DFT results

Mo₄K₃O₁₂ (P4/mmm) by DFT (r2SCAN) => formation energy -2.20 eV/atom
PdCdCl₆ (R3̄) by r²SCAN+rVV10 => bulk modulus 40 GPa
FePbF₇ (C2/m) by r²SCAN+U => volume 13.4 Å³/atom
MnLiF₃ (Pm3̄m) by DFT (r2SCAN) => largest atomic moment 4.61 μB, magnetisation 0.00 T, lead of parallel spins over the best other order -8 meV per magnetic atom